Calculated properties

Compound	Space group	Case	Method	Result
Al2S2Se	I4_1md	point defect Va_S (q = 0), 40-atom cell	DFT-HSE06	mean radial displacement of the defect's first coordination shell (positive outward) -0.206 Å; largest displacement of a host atom 0.362 Å
Mg2La2ZnCdIn2	P-4m2	-	DFT-r2SCAN	mixing enthalpy with respect to F-43m MgLaZnIn and F-43m MgLaCdIn 0.310 meV atom⁻¹